Task: estimate the vdW-DF-C09 result for InGe in F-43m (at 4 GPa).
Answer: near-Fermi-level density of states (DOS, window half-width ≈ 0.2 eV) 0.631 states/eV per atom, avg. Fermi velocity vF 7.330 10⁵ m/s, C11 57.71 GPa, C12 68.64 GPa and C44 -7.35 GPa

Q: What does PET-OMat-S (machine-learned potential) give for LiLaPbP2 in Pmmm, no. 47 ((001) biaxial strain, ε = -0.75%)?
A: The volume is 22.0 Å³ per atom.

Q: What does DFT-r2SCAN give for a two-dimensional structure of CdSMoO6?
A: The mean NN distance is 1.743 Å, the vertical height h between the lowest and highest atoms is 7.719 Å, the unit cell dimension a is 5.197 Å and the average distance from the S site to its 4 nearest neighbors is 1.807 Å.

Task: estimate the DFT-PBEsol result for AlAg in Pm-3m.
Answer: near-Fermi-level density of states (DOS, window half-width ≈ 0.2 eV) 0.453 states/eV per atom and avg. Fermi velocity vF 8.524 10⁵ m/s

Q: What does DFT-PBEsol give for Cu2CdSnO4 in P-3m1, no. 164?
A: The spin polarization around the Fermi energy is -35.21 % and the largest local magnetic moment (spin contribution) is 0.176 μ_B.

Q: What does PET-OMat-S (machine-learned potential) give for In2Ga3AlP6 in Cm, no. 8?
A: The lowest ω_opt(Γ) (< 0 if imaginary) is 53.76 cm^-1.

Q: What does DFT-PBEsol give for CoPd2NiGe4 in Pm, no. 6?
A: The near-Fermi-level density of states (DOS, window half-width ≈ 0.2 eV) is 0.312 states/eV per atom.

Q: What does DFT (LDA) give for beta-BiI in C2/m (+2.4% biaxial strain in the (100) plane) (remark: doubtful: the gap is so narrow that the bands may be inverted)?
A: The reciprocal of the direction-averaged inverse hole effective mass is 0.147 m_0.